DFT results

Crystal	Symmetry	System	Functional	Remark	Result
pristine CoSi2(111) terminated by a complete Si–Co–Si triple layer	-	C atom (in C4H10Ga; bonded to 3 H and C; one of 2 alike) of reacted GaEt3 (split into C4H10Ga (on Co and Si) and C2H5 (on Si)), at a coverage of 0.91/nm²	RPBE ΔSCF on r2SCAN+rVV10 geometries	not checked against measurements; other products may be lower	shift in carbon 1s binding energy from that of C bonded to 3 H and C in triethylgallium (TEG) vapor, once the pre-adsorption surface work function is added -1.15 eV
bare tungsten(110)	-	inhibitor layer of benzenethiol (bound by PhSH → C6H5* + S* + ½ H2), A = 1.48 nm², θ = 0.7 molecules nm⁻²	r2SCAN+rVV10	the first product reacted further; this form may be reached only by further steps	mean C–W bond distance between adsorbate and surface 2.36 Å; mean Q_Bader of a molecule's largest adsorbed fragment -1.24 e; Δμ per cell vs. the uninhibited surface (positive for positive end outward) 0.40 e Å
antiparallel bilayer of WS2 with its upper layer shifted 5/12 of the cell's long diagonal from AbA AcA stacking	-	sites lettered from the bottom, anions in capitals, AbA BaB is at 1/3	r2SCAN+rVV10	not checked against measurements	energy measured from that of the AbA BaB registry 9.42 meV per unit cell; perpendicular distance between facing atomic planes of neighbouring layers 3.195 Å
(111) facet of MgO, hydroxylated to 13.1 bridging OH per nm²	-	Mg atom (bonded to 3 O of the surface) of the adsorbed product of the step O-H* + O-Mg(C5H5)* → (O)2Mg* + CpH (earlier: MgCp2 binds at O-H and loses Cp as CpH), at a coverage of 1.09/nm²	PBEsol ΔSCF on r2SCAN+rVV10 geometries	its lab check passed, but had no case like this; the product may have lower forms	EB(Mg 2p3/2) − EB(substrate Mg 2p3/2) 1.67 eV
gas-phase reaction RuCpEt(CO)2 → RuCp(CO)2 + Et	-	-	ωB97M(2)//PBE0-D3(BJ)	not checked against measurements	bond dissociation enthalpy at 298 K 237.3 kJ mol⁻¹
fluorine-passivated β-Ga2O3(010) with 11.6 fluorine atoms per nm²	-	reaction Ga* + F* + HBr(g) → GaBr* + HF(g) at a top Ga atom (originally bonded to 3 F and 2 O), simulation cell with a 1.37 nm² cross-section parallel to the surface	HSE06-D3(BJ)//r2SCAN+rVV10	not checked against measurements; the surface is metastable, as it has a lower form	ligand uptake energy (negative = exothermic) -0.79 eV
gas-phase cleavage of the parent ion OsF5⁺ into the fragment ion OsF4⁺ and atomic F	-	-	ωB97M-V//ωB97X-D3(BJ)	not checked against measurements; a ground state's spin is unsure	dissociation energy at 0 K 3.14 eV
aqueous [Sn(C2H3O2)(OH)5]²⁻	-	octahedral, singlet, ligand bound by 1 carboxyl O; ligand, in any protonation state: acetate	B3LYP-D4/C-PCM with 12 explicit outer waters	-	average Sn–O(carboxyl) bond length 2.189 Å; mean Sn–O(hydroxo) distance 2.077 Å; number of hydrogen bonds accepted from the solute by outer-shell water molecules 4; number of H-bonds accepted by the solute from the outer waters 10
HexSH adsorbed on Si0.5Ge0.5(100)-(2×1), with one H on each dimer atom	-	non-dissociative adsorption, θ = 0.82 nm⁻²	r2SCAN+rVV10	one random arrangement of the alloy	deformation energy of the surface 0.01 eV; E_def(adsorbate) 0.01 eV; interaction energy of the deformed adsorbate and surface -0.52 eV; ΔEc,nl on adsorption (nonlocal dispersion term) -0.40 eV
amorphous SiO2 with 4.1 OH per nm²	-	reaction HexSH → C6H13S* + H* (by S-H scission, opening one of the surface's Si-O bonds; HexSH = hexanethiol), 1.45 nm² cell, gas at 10 Pa	transition-state theory on r2SCAN+rVV10	this method missed its lab check on sticking probabilities; a lower path may exist; one patch of a glass that a learned potential made; the product can fall back, so it assumes a further step that takes 1 s; the saddle covers only part of the step; the slab has a lower form; with estimated vibrations	log10 of the net rate per site in s⁻¹ at 150 °C, ignoring competing reactions -12.9; log10 of the net rate per site in s⁻¹ at 250 °C, ignoring competing reactions -13.2; log10 of the net rate per site in s⁻¹ at 350 °C, ignoring competing reactions -13.4; log10 of the net rate per site in s⁻¹ at 450 °C, ignoring competing reactions -13.5
a-HfO2 (6.7 OH/nm²)	-	reaction O-H* + Hf(NMe2)4 → O-Hf(NMe2)3* + HNMe2 (Hf(NMe2)4 = tetrakis(dimethylamido)hafnium) at a full inhibitor layer of ethanethiol (bound by EtSH + OH* → C2H5S* + H2O; 3.3 per nm²), 1.19 nm² surface unit cell, gas-phase pressure of 10 Pa	transition-state theory on ωB97M-V//r2SCAN+rVV10	not checked against measurements; from a constrained structure, not a true saddle; one patch of a glass that a learned potential made; with estimated vibrations	log10 of the net rate per site in s⁻¹ at 150 °C, ignoring competing reactions -7.9; log10 of the net rate per site in s⁻¹ at 250 °C, ignoring competing reactions -7.4; log10 of the net rate per site in s⁻¹ at 350 °C, ignoring competing reactions -7.0
amorphous In-Zn oxide (In:Zn = 1:1)	-	metal atom (of those within 4 Å) whose 1s level changes most at an O vacancy (charge +2)	HSE06 ΔSCF on r2SCAN geometries	not checked against measurements; a learned potential made the glass; some sites include a lasting rearrangement of the glass	dispersion (1 s.d.) of zinc 2p core-level shifts among the 9 such sites occupied by zinc 0.34 eV
tetragonal (P42/nmc) HfO2:Cd with Cd at a cation-site fraction of 6.25% and compensating V_O at an O-site fraction of 3.12%	-	σ = 0, single SQS configuration, Hf30Cd2O62	r2SCAN+rVV10	the tetragonal cell is distorted, and is tetragonal only on average	density 10.275 g/cm³; ω_eff of the polar phonons 263 cm^-1
HF-promoted Si–N hydrolysis of the silicon nitride model cluster SiF3-N(SiH3)2 in water	-	3 additional explicit water molecules, 1 M etchant, associative pathway, not the lowest path found	PBE0-D3(BJ)/SMD//B3LYP-D4	this method missed its lab check; a structure keeps a stray imaginary mode; ωB97M-V's Si-N barriers are far below those from measured etch rates	Gibbs free energy barrier at 25 °C (largest rise from the reactants or any preceding minimum) 67.0 kJ mol⁻¹
clean (0001) surface of ruthenium	-	surface Ru atom (bonded to H and 9 Ru; level with the adsorbate-free surface's top heavy atom; one of 3 alike) beside adsorbed atomic H, at a coverage of 0.99/nm²	RPBE ΔSCF on r2SCAN+rVV10 geometries	-	Ru 3d5/2 BE (vs. EF, one-point calibration to experiment) 279.68 eV; EB(Ru 3d5/2) − EB(substrate Ru 3d5/2) -0.31 eV
amorphous InGaZnO4 (cooled at 270 K/ps)	-	In atom (bonded to 6 O; to 5 O without the defect; 3.98 Å from the defect) at an O vacancy (charge +2; the missing O was bonded to 2 Ga and 1 Zn; nearest metals Ga at 2.1 Å, Ga at 2.7 Å, Zn at 2.7 Å, Ga at 3.4 Å and Zn at 3.9 Å)	LAK on r2SCAN geometries	such values missed their lab check, which had only other elements; a learned potential made the glass	¹¹⁵In NMR quadrupolar coupling parameter C_Q -230 MHz
M-phase (P21/c) ZrO2 (100) film with 6 layers of metal ions and vacuum on both sides	-	peroxo groups on both surfaces from 1 additional O per 28 Å² on each	HSE06 on r2SCAN+rVV10 geometries	not checked against measurements	surface energy γ (mean of both faces, relative to the crystal and free O2 at 0 K) 1.96 J/m^2; ΔE vs. bulk m-phase (P21/c) and free O2 at 0 K 565.5 meV per cation; adsorption energy per O atom as peroxide, relative to the bare film and O2 (negative if favorable) 0.585 eV; absolute difference in E_vac between the top and bottom surfaces 0.00 eV; change in ionization potential relative to the bare film (from the bulk VBM, averaged over both surfaces) 0.12 eV
wurtzite-type AlN with yttrium substituted on 16.7% of the cation sites	-	(0001) epitaxial film, -1% biaxial strain, alloy modeled by one Al40Y8N48 SQS	r2SCAN+rVV10	-	average volume per cation 22.57 Å^3; c/a ratio 1.603; ū (cell-averaged internal parameter) 0.3830; half the trace of the in-plane stress tensor (tensile positive) -3.7 GPa
penetration of atomic fluorine into the aluminum-terminated (100) surface of RuAl	-	F areal density 1.4 nm⁻², initial state: most stable surface site, final state: most stable subsurface site no deeper than 2.15 Å	rev-vdW-DF2	not checked against measurements; the saddle leads to a state with a displaced host atom	kinetic prefactor (300 °C) 3.9e+11 s⁻¹
gas-phase reaction SrF2 → SrF + F	-	-	ωB97M(2)//PBE0-D3(BJ)	not checked against measurements	bond dissociation enthalpy at 298 K 558.4 kJ mol⁻¹
HF-mediated Si–O bond scission in the SiO2 model cluster Si(OH)F2-OSi(OH)3 in water	-	3 additional explicit water molecules, 1 M etchant, associative pathway, not the lowest path found	r2SCAN-D4/SMD//B3LYP-D4	this method missed its lab check	Gibbs free energy barrier at 25 °C (largest rise from the reactants or any preceding minimum) 30.2 kJ mol⁻¹
isolated system of one neutral titanium atom and one neutral lutetium atom	-	classical trajectories on the repulsive branch of the lowest potential curve found, Ti impinging on stationary Lu, laboratory impact energy	scalar-relativistic r2SCAN	not checked against measurements	cross-section for nuclear stopping at an energy of 127 eV 171 eV Å²; cross-section for nuclear stopping at an energy of 382 eV 328 eV Å²; cross-section for nuclear stopping at an energy of 1274 eV 618 eV Å²; cross-section for nuclear stopping at an energy of 3821 eV 991 eV Å²
wurtzite-type Al0.75Sc0.25N with gadolinium substituted on 8.33% of the cation sites	-	σ = 0, single SQS configuration, Al32Sc12Gd4N48	r2SCAN	the same calculation in r2SCAN+rVV10 missed its lab check	kt^2 15.5 %
interstitial H near the interface of h-BN on monolayer MoS2	-	3.6 Å into the h-BN from interface 2, bonded to 1 N at charge +1, bonded to 2 B at charge -1	HSE06+D3(BJ)	one site in one model; one charge is only metastable; includes a wider rearrangement of the stack; not converged with the cell's size; this method missed its lab check; includes rebonding	vertical level above valence band of monolayer MoS2 (charge 0 to +1) 0.07 eV; lattice relaxation energy following the vertical 0 → +1 transition 3.22 eV; ΔQ (+1/0) 72.4 amu^½ Å
amorphous Si3N4 with 4.3 NH2 and 4.3 NH per nm², carrying the product of Ru(tmm)(CO)3 → Ru(tmm)(CO)2* + CO	-	reaction Ru(tmm)(CO)2* + H2 → Ru(tmm)(CO)(H2)* + CO, 1.16 nm² cell	HSE06-D3(BJ)//r2SCAN+rVV10	not checked against measurements; a lower path may exist; its edge-sharing tetrahedra may be unusually reactive; one patch of a glass that a learned potential made; the slab has a lower form	activation barrier relative to the adsorbed state 2.01 eV; ETS − E(separated reactants) 1.90 eV
Rh	Fm-3m	Ta on Rh's site at the 1/2⟨110⟩ 60° dislocation, Burgers vector 1/2⟨110⟩, line along ⟨110⟩, glide plane (111), one defect per 8.0 Å of line	PBEsol	the same calculation in r2SCAN missed its lab check in other metals	defect–dislocation interaction energy, with attraction counted as positive 0.43 eV
gas-phase electron-impact dissociative ionization H2NCH2CH2NH2 + e⁻ → H⁺ + NH2CHCH2NH2 + 2e⁻	-	parent molecule: ethylenediamine	CCSD(T)//ωB97X-D3(BJ)	-	thermodynamic threshold energy at 0 K 17.47 eV
bare TiN(100)	-	reaction [CH3S]* + Ru(EtCp)2 → EtCp* + [CH3S]Ru(EtCp) (Ru(EtCp)2 = bis(ethylcyclopentadienyl)ruthenium) at a full inhibitor layer of methanethiol (bound by MeSH → CH3S* + ½ H2; 6.2 per nm²), less one molecule per cell,, 1.78 nm² cell, gas at 10 Pa	transition-state theory on rev-vdW-DF2//r2SCAN+rVV10	not checked against measurements; no saddle was found; the products lie above the transition state; with estimated vibrations	log10 of the net rate per site in s⁻¹ at 150 °C, ignoring competing reactions -43.1; log10 of the net rate per site in s⁻¹ at 250 °C, ignoring competing reactions -34.2; log10 of the net rate per site in s⁻¹ at 350 °C, ignoring competing reactions -28.3
the aqueous conversion of [HfCl(OH)(H2O)6]²⁺ (dodecahedral, singlet) to [HfCl(OH)(H2O)4]²⁺ (octahedral, singlet)	-	balanced by liquid water	ωB97M-V/SMD//B3LYP-D4 with no outer waters	not checked against measurements	standard-state Gibbs free energy change (25 °C) 8.5 kJ mol⁻¹
the product complex of the gas-phase protolysis Rh(CH2CHCH2)3 + H2O2 → Rh(CH2CHCH2)2(OOH) + CH3CHCH2	-	singlet	PW6B95-D3(BJ)//ωB97X-D3(BJ)	not checked against measurements	H(298 K) − ΣH(free reactants, 298 K) -14.8 kJ mol⁻¹
unsupported 6-cation-layer (001) slab cleaved from ferroelectric o-HfO2 (Pca21)	-	polar axis c, each 1 by 2 cell of 52 Å² takes up 2 OH⁻ on the positive face and as many H⁺ on the negative, and has 1 O vacancy plus mid-film doping with 2 La for Hf	one-shot HSE06 on r2SCAN+rVV10 orbitals and geometries	not checked against measurements; the doped film is only metastable	La dissolution energy from hexagonal-phase La2O3, with monoclinic HfO2 as by-product 0.077 eV per La
3-atom Ru cluster on bare β-Mo2N(001)	-	no reaction with the surface	r2SCAN+rVV10	this method missed its lab check; rests on an intact structure that is metastable against reacting with the surface; the slab's magnetism may be an artefact; the heaped form may be barely stable, or a saddle	energy of the heaped or upright form less the flat-lying form 1.55 eV